First-principles data

At the HSE06 level, Sn$_3$Ge in I-42d shows an enthalpy of formation of 0.18 eV per atom.